formula & space group & method & theoretical band gap [eV] & lab value \\
\hline
tetragonal Be$_2$BaAsP & #107 & HSE06 hybrid DFT & 0.71 & - \\
wurtzite-stannite ZnAg$_2$GeS$_4$ & - & GW (G0W0@r2SCAN) & 2.00 & ZnAg2GeS4 (tetragonal, I-42m): band gap 2.5 eV \\
Ba2SiS4 & Pnma & HSE06 hybrid DFT & 4.08 & - \\
triclinic C$_{26}$H$_{29}$NO$_6$ & #1 & r2SCAN+rVV10 & 3.71 & - \\
Gd3N2S & P-3m1 & HSE06 hybrid DFT & 0.00 & - \\
triclinic C$_4$H$_{14}$N$_{16}$O$_2$ & #2 & HSE06 hybrid DFT & 4.49 & - \\
monoclinic CePbRb$_2$Se$_4$ & #10 & HSE06 hybrid DFT & 1.22 & - \\
KCuCl4 & P21/c & r2SCAN+rVV10 & 1.01 & - \\
orthorhombic BeK$_2$Se$_2$ & #72 & HSE06 hybrid DFT & 3.77 & - \\
hexagonal SnCu$_2$La & #194 & r2SCAN meta-GGA & 0.00 & - \\
monoclinic Pu$_2$Tl$_3$LiS$_6$ & #12 & HSE06 hybrid DFT & 1.22 & - \\
FrFeF3 & C2/m & r2SCAN+U & 3.06 & - \\
orthorhombic NbSe$_3$ & #63 & r2SCAN+rVV10 & 0.00 & NbSe3 (P21/m): band gap 0 eV (a metal, no gap) \\
K2CaZnAs2 & Ibam & HSE06 hybrid DFT & 1.59 & - \\
TlRhO2 & P21/m & HSE06 hybrid DFT & 0.96 & - \\
PbHfBr6 & C2/m & HSE06 hybrid DFT & 3.74 & - \\